Crystal & Case & Theory & Remark & Result \\
\hline
hydrogenated amorphous carbon (a-C:H) with 36% H (modelled as C96H54) & one CO molecule & r2SCAN on r2SCAN+rVV10 geometries & not checked against measurements; the glass is a bond-switching model; for the intact gas, which may also react with the glass; in some cells a lower path may be missing & median activation energy of permeability for 5 model cells (peak of the lowest-barrier path across the glass, gas-phase reference) 1.94 eV; diffusion energy barrier ΔE_diff (top of the easiest pathway through the glass, with the lowest-energy site as zero), median value for 5 cells 1.58 eV \\
an O vacancy near the interface of amorphous HfO2 on amorphous InGaZn4O7 & 2.9 Å into the amorphous InGaZn4O7 from interface 2, total charge 0, reaction: the O vacancy + H2 → 2 H on its cations & r2SCAN & one path at one site in one model; the reactants have a lower arrangement; not checked against measurements & energy of the initial state with respect to the neutral site plus free H₂ 0.61 eV \\
gas-phase reaction e + SiH₂Cl₂ → SiH₂Cl + Cl⁺ + 2e & - & B2GP-PLYP-D3(BJ)//ωB97X-D3(BJ) & not checked against measurements & thermochemical threshold at 0 K 17.54 eV \\
gaseous GaMeF2 & name: difluoro(methyl)gallium & ωB97X-D3(BJ) & - & Ga–C separation 1.935 angstrom; distance from the gallium centre to a ligand fluorine atom 1.752 angstrom; minimum bond angle θ(C–Ga–F) 124 degrees; largest C–Ga–F bond angle 125 degrees; angle subtended at Ga by two F atoms 110 degrees \\
perovskite SrTiO₃ with 1 Ti replaced by Sc and 1 O by F in a supercell of 4 formula units & lowest arrangement found, stress-free, space group P1 & PBEsol & not checked against measurements & lowest Γ-point optical phonon frequency (20-atom cell, no LO-TO splitting) 33 cm-1; highest optical phonon frequency at q = 0 (20-atom cell, no non-analytical correction) 802 cm-1 \\
Na–Mn pair (neutral atoms, isolated) & lowest electronic state found, spin-unrestricted & scalar-relativistic LDA & unlike r2SCAN's & number of spin-up minus spin-down electrons with the atoms 0.3 Å apart 0.00; number of spin-up minus spin-down electrons with the atoms 1.2 Å apart 2; number of spin-up minus spin-down electrons with the atoms 1.3 Å apart 2; number of spin-up minus spin-down electrons with the atoms 2.6 Å apart 4 \\
the bcc Nb(110) / fcc Ir(111) junction & listed from the bottom up, matched at 5:6 surface cells, strained by up to 0.6%, each crystal's close-packed rows turned from the last one's by 19° & r2SCAN & an idealized interface & net charge per unit area of the bottom Nb from Bader analysis 6.2 e/nm²; Q_Bader/A of the upper Ir -6.2 e/nm² \\
an extra Cl atom in amorphous Ti35Si22N43 & in one cell, at the highest saddle of the easiest endless path, with nearby atoms Si 2.52, Ti 2.54, N 2.60, Si 2.61, Ti 2.61, Ti 2.62, N 2.64, N 2.81, N 2.87, Ti 3.02 Å away, without zero-point energy & r2SCAN & not checked against measurements; the glass itself settled at a site, which makes this unsure; a most stable site has a host atom moved to another place, and a lower one may have been missed; the chain of hops may not join up in DFT; for H in metallic glasses such barriers are mostly above the measured ones; a learned potential made the glass & diffusion activation energy E_D 2.98 eV \\
ML NbOBr₂ (structure type: NbOI₂) & at +4% strain along the halogen-bridged axis with the other axis held, uniform polarization reversal at fixed lattice & r2SCAN & not checked against measurements & switching barrier 22.99 meV per 8-atom cell \\
[As(C₂H₃O₂)(OH)₂](aq) & trigonal pyramidal, singlet, ligand bound by 1 carboxyl O; ligand, in any protonation state: acetate & B3LYP-D4/C-PCM with 12 explicit outer waters & - & avg. d(As–O_carboxyl) 1.949 angstrom; average As–OH bond length 1.780 angstrom; count of donated hydrogen bonds to outer-sphere water 2; number of H-bonds accepted from outer-shell waters 4 \\
Ag on Pd's site beside a vacancy of Se in free-standing monolayer PdSe2 (pentagonal) & - & HSE06 & a hybrid suits the metal reservoir poorly; a lower bound, as the guest's own compounds aren't counted; not checked against measurements & E^f(q = 0) at the Se-rich limit, Ag chemical potential set by bulk fcc Ag 1.96 eV; E^f(q = 0) at the Pd-rich limit, Ag chemical potential set by bulk fcc Ag 2.61 eV \\
diamond cubic elemental silicon & N interstitial neighboring a substitutional Se dopant (Nᵢ–Se_Si), charge +1, atom: Se with 4 Si at 2.41 to 3.08 Å, part of the defect & r2SCAN ΔSCF & such values missed their lab check, which had only other elements; one k-point can split like atoms by about 0.3 eV & Se 3d BE shift due to initial-state effects, relative to the Se-on-Si defect at q = 0 0.19 eV \\
amorphous SiO2 with 4.1 OH per nm² & reaction [C4H7O2]* + HfCp(NMe2)3 → NMe2* + [C4H7O2]Hf(C5H5)(NMe2)2 (HfCp(NMe2)3 = (cyclopentadienyl)tris(dimethylamido)hafnium) at a full inhibitor layer of butanoic acid (bound by nPrCOOH + OH* → C4H7O2* + H2O; 3.4 per nm²), less one molecule per cell,, 1.45 nm² cell & ωB97M-V//r2SCAN+rVV10 & not checked against measurements; a higher saddle may lie on the way; an unconfirmed saddle; one patch of a glass that a learned potential made; the slab has a lower form & transition-state energy referenced to the reactants at infinite separation 0.25 eV; activation barrier from the adsorbed state 1.56 eV \\
the reaction CH2CHCCH* → CHCHCCH* + H* on Si-terminated IrSi(011) (axes b < a < c) & - & RPBE//rev-vdW-DF2 & - & activation barrier relative to the adsorbed reactant 0.78 eV; apparent activation energy relative to the gas-phase reactant -0.88 eV \\
(100)-oriented AgCl surface & reaction Ag(CF3COO)* → Ag vacancy + Ag(CF3COO)(g) at a top Ag atom (originally bonded to 4 Cl), 1.81 nm² cell & rev-vdW-DF2//r2SCAN+rVV10 & not checked against measurements; the whole slab distorted, so it may not be the real surface & energy to desorb the etch product 2.32 eV \\
Ba₃Zr₂O₇ (Ruddlesden-Popper) & stress-free, space group Cmcm, the ideal Ruddlesden-Popper cell's axes a ≤ b & LDA & this method missed its lab check; functionals give different space groups & cell length a 4.149 angstrom; b 4.149 angstrom; lattice parameter c 21.457 angstrom; V per formula unit 184.70 Å3 \\
amorphous phase of In-Ga-Zn-O with 4:1:1 cation stoichiometry & O atom (neighbours In at 2.07 Å (which has 6 O), In at 2.16 Å (4 O), In at 2.28 Å (6 O), In at 2.51 Å (6 O); 3.25 Å from the defect) at an O vacancy (charge +1; the missing O was bonded to 2 In and 1 Ga; nearest metals In at 1.9 Å, In at 2.0 Å, Ga at 2.8 Å, In at 3.2 Å and In at 4.0 Å) & r2SCAN & not checked against measurements; a learned potential made the glass; it may ionize in a larger cell; this form is never the stable one in HSE06 & A_iso(¹⁷O) -35.5 MHz; ¹⁷O hyperfine coupling A_xx (smallest-magnitude principal value) -28.0 MHz; principal ¹⁷O HFCC (middle in magnitude) -28.2 MHz; ¹⁷O hyperfine coupling A_zz (largest-magnitude principal value) -50.3 MHz \\
adlayer of iPr-amd on Al/Co-terminated CoAl(110) & 1.6 nm² cell, iPr-amd: N,N'-diisopropylacetamidinate & rev-vdW-DF2 & - & work function at an adsorbate density of 1.3 nm⁻² 3.65 eV; average Bader charge per adsorbate at a coverage of 1.3 nm⁻² -1.32 e; work function at an adsorbate density of 1.9 nm⁻² 3.24 eV; average Bader charge per adsorbate at a coverage of 1.9 nm⁻² -1.11 e \\
MoHCp adsorbed on Mo(110) & - & RPBE//rev-vdW-DF2 & the same calculation in rev-vdW-DF2 missed its lab check & E_form (ref. Mo(s), CH₄(g), H₂(g)) 5.80 eV \\
reaction Ti(N(CH3)2)2* → Ti(CH3NCH2)(N(CH3)2)* + H* on Si-terminated C49-TiSi2(021) (axes a < c < b) & - & rev-vdW-DF2 & the barrier may be too low, as DFT didn't follow the whole path & stretched C-H bond length in the TS geometry (bond breaking) 1.57 angstrom; imaginary frequency of the transition state (magnitude, rigid slab) 785 cm-1; net atomic Bader charges summed over the adsorbate in the transition state -0.50 e; E_ZPE(TS) − E_ZPE(IS) -0.14 eV \\
sinoite (disilicon dinitride oxide) & substitutional Fe on the Si site (Fe_Si), charge +1, spin 3/2, about C1 symmetry, nucleus: Si with 1 O at 1.61 Å and 3 N at 1.71 to 1.76 Å, 3.14 Å from the atom with the most spin & PBEsol on HSE06 geometries & the ground state is unsure & N↑ − N↓ in the atom's Voronoi cell 0.013 electrons \\
solution-phase oxidation by HO₂⁻ of the Ge–Si linkage in GeH(GeH₃)(SiH₃)–SiH₃ (a cluster mimicking SiGe, with water as solvent) & 3 further explicit waters, etchant at 1 mol/L, multistep oxidation & PBE0-D3(BJ)/SMD//B3LYP-D4 & this method missed its lab check & Gibbs free energy of the reactant complex relative to the separated reactants at 25 °C 19.8 kJ mol⁻¹; free energy of the Si–O bond-forming transition state TS1 relative to the isolated reactants at 25 °C 37.0 kJ mol⁻¹; Gibbs free energy change from the isolated reactants to the first intermediate, in which the bond remains intact, at 25 °C 11.0 kJ mol⁻¹; G(INT2) − G(separated reactants) at 25 °C (bond cleaved, no new bond in its place) 14.9 kJ mol⁻¹; Gibbs energy of the third transition state relative to the separated reactants (Ge-O forms and O-O breaks, 25 °C) 46.8 kJ/mol; ΔG of the product complex vs. separated reactants (25 °C) -390.4 kJ mol⁻¹ \\
gas-phase reaction IrH(PF3)4 → IrH(PF3)3 + PF3 & - & r2SCAN-D4//PBE0-D3(BJ) & not checked against measurements & molar enthalpy of reaction at 298 K 177.3 kJ mol⁻¹ \\
hexagonal wurtzite ZnO with 2.08% oxygen deficiency in the form of uncompensated vacancies & stress-free, Zn48O47 cell, lowest unconstrained path found for polarization reversal in 48 formula units & r2SCAN+rVV10 & not checked against measurements & polarisation switching barrier 63.9 meV per formula unit \\